Computed values

formula	space group	case	theory	result
cubic Y2ZnIn	#225	+1.5% isotropic strain within the (110) plane	vdW-DF-cx	density of states within about 0.2 eV of the Fermi energy 0.759 states/eV per atom; avg. Fermi velocity vF 3.152 10⁵ m/s
monoclinic InGaAlP2As	#8	-	DFT (LDA)	average electron effective mass 0.10 m₀